* formation of Ru(CO)3* and CO* from Ru(CO)4* on ruthenium (0001) precovered with NH at an areal density of 7.9 × 10¹⁴ cm⁻², supercell area of 1.02 nm²: RPBE//rev-vdW-DF2 (remark: the layer rearranges into a higher form than its reference, and a lower one may exist; the top lies below the separated reactants or products) transition-state energy relative to the gas-phase reactant -1.10 eV
* the reaction NH3* → NH2* + H* on Ir(111) precovered with 9.7 O per nm², 1.03 nm² cell: RPBE//rev-vdW-DF2 (remark: the barrier may be too high, as the path starts above the reactants' lowest state; the layer rearranges into a higher form than its reference, and a lower one may exist; the search may have missed a lower arrangement of the layer) transition-state energy relative to the gas-phase reactant 1.43 eV, transition-state destabilization relative to the clean surface, both energies referenced to the gas (positive = less stable) 0.79 eV
* decomposition of surface-bound HCOOH to surface-bound HCOO and H on Rh(211) with 5.6 coadsorbed Cl atoms per nm², supercell area of 1.07 nm²: optB88-vdW//rev-vdW-DF2 (remark: the same calculation in rev-vdW-DF2 missed its lab check on clean surfaces' barriers; any barrier to entering the layer is left out) transition-state energy relative to the gas-phase reactant -0.01 eV
* reaction TiCpCl3* → TiCpCl2* + Cl* on Al-terminated Al3Ti(110) precovered with 17.1 H per nm², supercell area of 1.4 nm²: r2SCAN+rVV10//rev-vdW-DF2 (remark: the same calculation in rev-vdW-DF2 missed its lab check on clean surfaces' barriers; the layer rearranges into a higher form than its reference, and a lower one may exist; the search may have missed a lower arrangement of the layer; any barrier to entering the layer is left out) transition-state energy relative to the gas-phase reactant -1.27 eV
* the reaction Mo(CH2CHCH2)Cp(CO)2* → Mo(CH2CHCH2)Cp(CO)* + CO* on Mo(110) precovered with 9.1 CO per nm², 1.75 nm² cell: rev-vdW-DF2 (remark: this method missed its lab check on clean surfaces' barriers; any barrier to entering the layer is left out) transition-state energy relative to the gas-phase reactant -1.45 eV
* breakdown of SiH3CH3 already adsorbed on Co/Si-terminated CoSi2(110) into CH3* and SiH3*: RPBE//rev-vdW-DF2 (remark: it probably has a faster way to split; only an estimate, as no saddle converged) transition-state energy relative to the gas-phase reactant 1.06 eV
* elementary step Si3H8* → SiH3SiH2SiH2* + H* on the Co/Si-terminated CoSi(100) surface precovered by 3.2 Me-amd nm⁻², 1.56 nm² cell, Me-amd: N,N'-dimethylacetamidinate: rev-vdW-DF2 (remark: this method missed its lab check on clean surfaces' barriers; the layer has a lower arrangement that the search missed) transition-state energy relative to the gas-phase reactant -0.36 eV